1. clean TiN(100) surface, C atom (bonded to 3 H and Si; one of 3 alike) of intact adsorbed SiMe3Cl, coverage 0.86 per nm²: r²SCAN on r²SCAN+rVV10 geometries (remark: at best metastable, as a reacted form is lower) Bader atomic charge q(C) in the electronic ground state -0.73 e, peak-to-peak variation of the initial-state carbon 1s shift among like atoms 0.07 eV
2. pyridine adsorbed on bare Ru(0001), coverage 0.99 per nm², intact: r²SCAN+rVV10 (remark: this method missed its lab check) adsorption energy, negative when adsorption is favourable -2.79 eV
3. aqueous cleavage of the Si-O bond of Si(OSi(OH)3)2(OH)-OSi(OH)3 (a cluster model of SiO2) by HF, 3 further explicit waters, etchant at 1 mol/L, associative path: r²SCAN-D4/SMD//B3LYP-D4 (remark: this method missed its lab check) relative Gibbs energy of the pre-reactive complex (25 °C, separated reactants as zero) 5.6 kJ/mol, activation free energy ΔG‡ from the isolated reactants to TS1 at 25 °C (H transfer with formation of the Si-F bond) 53.1 kJ/mol, relative Gibbs energy of the intermediate adduct (25 °C, separated reactants taken as zero) 46.3 kJ/mol, product-complex free energy at 25 °C, referenced to the free reactants 0.9 kJ/mol
4. copper dialuminide (CuAl2) (I4/mcm), fluorine trapped by the aluminum vacancy, F next to 2 Al: r²SCAN+rVV10 on rescaled r²SCAN geometries (remark: not checked against measurements) interstitial F–vacancy binding energy without zero-point correction (positive = attractive) 0.69 eV, E_b(F–vacancy) for interstitial F (positive = bound, incl. r²SCAN ZPE) 0.70 eV
5. CH2NH2(a) → CH2NH(a) + H(a) on CoSi2(110)-Co/Si: harmonic transition-state theory on optB88-vdW//rev-vdW-DF2 (remark: the same calculation in rev-vdW-DF2 missed its lab check on barriers) lg(k_fwd/s⁻¹) at 200 °C 6.2, lg(k_fwd/s⁻¹) at 300 °C 7.4, lg(k_fwd/s⁻¹) at 400 °C 8.3, log10(k_rev/s⁻¹) at 300 °C, per site at unit coverages 5.4
6. gas-phase dissociative electron attachment e⁻ + BCl2(acac) → BCl(acac)⁻ + Cl, acac: acetylacetonato: r²SCAN-D4//ωB97X-D3(BJ) (remark: not checked against measurements) 0 K thermochemical threshold energy 3.11 eV
7. AlN2Ti (I4_1/amd), diffusion of interstitial Mn, an ordered alloy: RPBE on r²SCAN geometries (remark: not checked against measurements) migration energy for three-dimensional diffusion 0.83 eV, E_sol of Mn at the highest saddle point (μ_Mn = E_bulk) 7.81 eV
8. SiBr3* dissociation to SiBr2* + Br* over the hexagonal MoSi2(10-11) surface with Si termination: RPBE//rev-vdW-DF2 (remark: not checked against measurements; the surface itself rearranges) reaction energy at infinite separation of the adsorbed species -0.89 eV
9. amorphous indium gallium zinc oxide with an atomic ratio of In:Ga:Zn = 2:1:1, In atom (with a share of the trapped electrons; neighbours O at 2.11, 2.18, 2.26 and 2.40 Å; nearest metal In at 3.18 Å; 1.63 Å from the defect) at an O vacancy (charge 0; the missing O was bonded to 2 In and 1 Ga; nearest metals In at 1.6 Å, In at 1.8 Å, In at 2.7 Å, Ga at 2.8 Å and Ga at 3.4 Å): LAK ΔSCF on r²SCAN geometries (remark: not checked against measurements; a learned potential made the glass) In 3d core-level shift (CLS) from the mean In binding energy in the pristine film -0.26 eV
10. gaseous RhF5, name: rhodium pentafluoride: ωB97M-V//ωB97X-D3(BJ) (remark: the singlet is spin-contaminated, so the true gap is probably about twice this) E(singlet) − E(triplet) 0.26 eV
11. P42/nmc tetragonal HfO2, Mg on 3.12% of cation sites, compensating O vacancies on 1.56% of O sites, clamped to the polar phase's (111) plane at +1% biaxial strain, in its own lowest orientation, one quasi-random Hf31MgO63 cell: DFT (r2SCAN) (remark: not checked against measurements; the tetragonal cell is distorted, and is tetragonal only on average) shortest edge length of the pseudo-cubic unit cell 5.078 Å, intermediate pseudocubic lattice constant 5.090 Å, largest of the three pseudocubic cell lengths 5.213 Å
12. magnesia (MgO) (Fm-3m), diffusion of interstitial Ge, path: the lowest for long-range travel within one plane, charge 0: DFT (r2SCAN) (remark: not checked against measurements) lowest principal component of the activation elastic dipole tensor, transition state minus the orientation average of the ground state (positive if the crystal expands) -14.6 eV, intermediate principal value of the saddle-point elastic dipole tensor relative to the orientation-averaged ground state (positive = expansive) 3.2 eV, largest principal value of the saddle-point elastic dipole tensor relative to the orientationally averaged ground-state dipole tensor (positive for lattice expansion) 16.1 eV
13. gaseous CF3CHO: PBE0-D3(BJ) molecular dipole 1.70 D, orbital energy of the HOMO, ε_HOMO -8.77 eV, calculated HOMO–LUMO energy gap 6.59 eV, ZPVE 87.8 kJ/mol, S_m° (T = 298 K) 314 J/(mol K)
14. the gas-phase dissociative ionization e⁻ + WH2Cl → WH2 + Cl⁺ + 2 e⁻: ωB97M-V//ωB97X-D3(BJ) (remark: not checked against measurements) 0 K thermochemical threshold energy 17.50 eV
15. wurtzite AlN with B on 8.33% of the cation sites and Gd on 8.33% of the cation sites, stress-free, one quasi-random Al40B4Gd4N48 cell, single domain: DFT-PBEsol (remark: not checked against measurements) elastic tensor component C11 299 GPa, elastic tensor component C12 115 GPa, elastic tensor component C13 117 GPa, elastic tensor component C33 304 GPa, elastic tensor component C44 92 GPa
16. dipalladium silicide (Pd2Si) (P-62m), stoichiometric crystal: r²SCAN + transition-state theory with r²SCAN vibrations (remark: this method missed its lab check on diffusion in compounds; the crystal distorts easily, so it may depend on the cell; a lower path may exist) in-plane (basal) diffusion activation energy Q of Pd at 300 °C (net atomic transport, not tracer) 0.95 eV, activation volume for net-transport (non-tracer) diffusion of Pd in the basal plane 0.44 atomic volumes